Simulation summary

formula	system	method	remark	calculated ε̄_d(maj) − E_V of the in-gap Re d level, majority spin [eV]	calculated lower edge of the majority-spin in-gap Re d band relative to the VBM [eV]	calculated maximum energy of the majority-spin Re d-derived gap states above the VBM [eV]	occupation of the Re d level in the gap, majority spin [%]	PDOS weight on Re of the majority-spin Re-d in-gap state [%]
heavily doped InGaZnO₄ (R3m) in which 1.4×10²¹ rhenium atoms per cm³ replace 11.1% of the indium atoms	crystalline, separate Ga and Zn layers, periodic dopants (q = 0), undoped r2SCAN cell, w/o SOC	TASK on r2SCAN geometries	not checked against measurements	0.77	0.60	0.87	100	65